Computed values

NH3* dissociation into NH2* + H* on the Ir(111) surface at an acac coverage of 3.1 nm⁻², 1.61 nm² cell, acac: acetylacetonate
functional: RPBE//rev-vdW-DF2
remark: the layer has a lower arrangement that the search missed; the layer rearranges into a lower form than its reference; the search may have missed a lower arrangement of the layer; the clean surface's cell may differ in width
energy of the transition state less that on the clean surface, both relative to the gas: 0.83 eV